DFT results

* CoAl5 [P-3m1], (10-10) surface, 4.9 Å film: LDA+SOC (remark: doubtful) magnetization M 0.06 μB/atom
* Co<sub>2</sub>Fe(1 0 1) [I4/mcm], d<sub>slab</sub> = 5.1 Å: TASK magnetization M 2.33 μB/atom
* NaVF<sub>4</sub>(0 0 1) [P2<sub>1</sub>/c], d<sub>slab</sub> = 7.3 Å: HISS magnetization M 0.33 μB/atom
* Mn<sub>2</sub>CoZn(1 1 0) [P4mm], d<sub>slab</sub> = 8.0 Å: HISS magnetization M 2.40 μB/atom